## Ti2GaC MAX phase (space group P6_3/mmc, #194)
DFT (PBEsol) results
mean density of states in a window of roughly ±0.4 eV centred on EF: 0.378 states/eV per atom

## WZ indium arsenide, ε_biaxial = -3%, strain plane (0001)
DFT (PBE) results
a-axis lattice constant: 4.226 angstrom
c: 7.304 angstrom
measured: unstrained InAs (wurtzite, P63mc): a = 4.274 Å